When the reaction O-H* + O-SnBr3* → (O)2SnBr2* + HBr (later ligand exchange; following O-H* + SnBr4 → O-SnBr3* + HBr; the grafted Sn is bonded to one O and one OH of the surface) on hydroxylated rutile SnO2(110), with 4.7 terminal OH and 4.7 bridging OH per nm² (1.29 nm² cell) is calculated with r²SCAN+rVV10 (remark: sensitive to the slab's thickness), the R(H-Br) in the transition-state geometry, new bond is 1.43 angstrom, the R(Sn-O) in the transition-state geometry, new bond is 1.96 angstrom, the TS bond length of the O–H bond that is cleaved is 2.44 angstrom, the TS bond length of the Sn–Br bond that is cleaved is 4.20 angstrom and the lower bound on the imaginary vibrational wavenumber of the transition state is 175 1/cm.